Computed values

* monoclinic ZrO2 (P21/c), Ti on Zr's site, charge +1, spin 1/2, about C1 symmetry, nucleus: Ti with 7 O at 1.86 to 2.29 Å, part of the defect, 2.07 Å from the atom with the most spin: HSE06 (remark: not checked against measurements; a lower, rearranged state exists) ⁴⁷Ti QCC 15.9 MHz, asymmetry parameter η 0.20
* P_Sc substitutional defect at the coincidence interface between Al3Sc(111) and O-terminated SiO2(0001) (α-quartz), solute coverage 1 atom per 0.87 nm², 3:4 coincidence cell, 30° rotation, SiO2 strained 1.7% and 1.7%: r²SCAN (remark: not checked against measurements; an idealized interface, with no sites tried inside the SiO2; the partner has distorted; a lower structure may exist; the conductor would break within itself first; the fracture surfaces are metastable; the bare oxygen-rich face may have a lower form) E_seg,FS (substitutional site in bulk Al3Sc, solute on the Al3Sc fracture surface, negative if favourable) -3.55 eV
* oxygen vacancy in 5:1:3 amorphous In-Ga-Zn oxide (In:Ga:Zn cation ratio), model 2 (168 atoms/cell): HISS + transition-state theory with r²SCAN prefactors (remark: a learned potential made the glass; not checked against measurements; the highest saddle's energy is only estimated; corrected for the glass's own relaxation) log₁₀(D / cm² s⁻¹) in charge state +2 at 100 °C -19.4, log₁₀(D / cm² s⁻¹) in charge state +2 at 200 °C -15.6, log₁₀(D / cm² s⁻¹) in charge state +2 at 300 °C -13.1, log₁₀(D / cm² s⁻¹) in charge state +2 at 400 °C -11.5
* hydroxylated monoclinic HfO2(001), with 7.6 bridging OH per nm², reaction O-H* + Hf(NEtMe)4 → O-Hf(NEtMe)3* + HNEtMe (first ligand exchange), 1.06 nm² cell: RPBE//r²SCAN+rVV10 (remark: r2SCAN+rVV10 missed its lab check on barriers; no saddle was found; the barrier from the intact adsorbed state is unknown) overall barrier height, largest energy difference between any state and a later, higher one, counting desorption 1.30 eV
* gas-phase reaction Ca(allyl)2 → Ca(allyl) + allyl: a collision-limit estimate on ωB97M-V//PBE0-D3(BJ) (remark: not checked against measurements) upper-limit estimate of log10(k∞ / s⁻¹) at T = 200 °C -9.7, upper-limit estimate of log10(k∞ / s⁻¹) at T = 300 °C -4.7, upper-limit estimate of log10(k∞ / s⁻¹) at T = 400 °C -1.2
* Cl-terminated Si(100)-(2×1), one Cl per dimer atom, etch step (*Si)2GeCl2 + Cl2(g) → (*Si)GeCl3 + *SiCl (Cl2 breaking the Ge-Si back bond; once the site has reacted with 1 Cl2; Ge in place of the reacting Si atom), surface unit cell of 1.18 nm²: HSE06-D3(BJ)//r²SCAN+rVV10 with a CCSD(T) cluster correction (remark: r2SCAN+rVV10 missed its lab check on barriers; a lower path may exist; includes the strain of a crowded layer) energy barrier from the adsorbed state 0.89 eV, apparent activation barrier relative to the separated reactants 0.72 eV, Eb,rev 2.96 eV, Ea,overall (largest rise from any state to a later one) 0.89 eV
* OH-terminated amorphous Ta2O5 (4.7 OH nm⁻²), reaction Ru(acac)3 → Ru(acac)2* + acac* (Ru(acac)3 = tris(acetylacetonato)ruthenium), 1.27 nm² surface unit cell: rev-vdW-DF2//r²SCAN+rVV10 (remark: r2SCAN+rVV10 missed its lab check on barriers; a lower path may exist; crowded by its periodic images; one patch of a glass that a learned potential made; other bonds change too; the saddle may be that of another motion; the slab has a lower form) reaction barrier from the adsorbed state 2.42 eV, ΔETS (vs. separated reactants) 0.75 eV
* the aqueous equilibrium [In(H2O)6]³⁺ + C4H2O4²⁻ ⇌ [In(C4H3O4)(OH)(H2O)4]⁺ + H2O, ligand, in any protonation state: maleate: PBE0-D3(BJ)/SMD//B3LYP-D4 with no outer waters (remark: the same calculation in ωB97M-V/SMD missed its lab check; the method's mean absolute error on like measurements is 8.8 log units) common logarithm of the equilibrium binding constant at 25 °C 17.4
* gallium mononitride, gallium-site vacancy, total spin moment of 1 μB in the -2 charge state and 0 μB in the -3 charge state: HISS (remark: such values missed their lab check) classical (Franck-Condon) emission energy for radiative electron capture at charge -2 0.67 eV, Franck-Condon photoionization energy for electron release from charge -3 2.11 eV, vertical PL energy, valence band hole captured by the defect at q = -3 1.95 eV, E_abs for hole photoemission to the valence band from q = -2 (vertical) 3.39 eV
* PtCd (P4/mmm), r2SCAN structure: HSE06 + Boltzmann transport with a constant mean free path (remark: not checked against measurements) orbital contribution to the transverse MR ratio (3-axis avg., B·λ = 100 T·nm) 0.44 %, orbital contribution to the transverse MR ratio (3-axis avg., B·λ = 1000 T·nm) 16 %, longitudinal orbital magnetoresistance Δρ/ρ at Bℓ = 100 T nm, averaged over three axes 0.097 %, longitudinal orbital magnetoresistance Δρ/ρ at Bℓ = 1000 T nm, averaged over three axes 2.0 %
* hydroxylated (0001) slab of hexagonal La2O3 bearing 10.0 OH per square nanometer of surface, reaction O-H* + Ta(NtBu)(NEt2)3 → O-Ta(NtBu)(NEt2)2* + HNEt2 (first ligand exchange), surface cell area 1.20 nm²: transition-state theory on HSE06-D3(BJ)//r²SCAN+rVV10 (remark: r2SCAN+rVV10 missed its lab check on barriers; crowded by its periodic images) log10 k (s⁻¹) for barrier crossing from the adsorbed state, 100 °C 8.8, log10 k (s⁻¹) for barrier crossing from the adsorbed state, 200 °C 9.6, log10 k (s⁻¹) for barrier crossing from the adsorbed state, 300 °C 10.2, log10 k (s⁻¹) for barrier crossing from the adsorbed state, 400 °C 10.5
* orthorhombic Rb-Hg compound RbHg2 (Imma, No. 74), relaxed using the r2SCAN functional, a the shortest axis and c the longest: r²SCAN+SOC + Boltzmann transport with a constant mean free path (remark: the same calculation in r2SCAN missed its lab check) ordinary Hall coefficient for B ∥ a and ωcτ ≪ 1 at 295 K (RH < 0 for electrons) -0.568 ×10⁻¹⁰ m³/C, ordinary RH (B ∥ b, B → 0, 295 K) -4.96 ×10⁻¹⁰ m³/C, weak-field ordinary Hall constant at 295 K for a c-axis field (positive if hole-like) -0.981 ×10⁻¹⁰ m³/C, 295 K ordinary Hall coeff. (low field, avg. over directions, − for electrons, + for holes) -2.17 ×10⁻¹⁰ m³/C